DFT results

Q: What does DFT-LDA give for CuI2Br [#11]?
A: The hole mass (harmonic mean over directions) is 1.141 m_e, the shear modulus (Hill average) is 12.58 GPa, the Young's modulus (Hill average) is 32.87 GPa, the Poisson's ratio (Hill average) is 0.307, the longitudinal speed of sound in a polycrystal is 2.778 km/s and the transverse speed of sound in a polycrystal is 1.467 km/s.

Q: What does r2SCAN meta-GGA give for Y3Sc2InN6 [#65]?
A: The hole mass (harmonic mean over directions) is 0.365 m_e.